Calculated properties

AuNiCr₂ [#123] / PET-OMat-S (machine-learned potential) / ΔHf 0.2 eV per atom